Simulation summary

HSE06 run on Ca4Sn2Te3Se3 (space group C2/m) finished: ΔH_mix relative to Ca2SnTe3 (P-3m1) and Ca2SnSe3 (P-3m1) = 25.58 meV per atom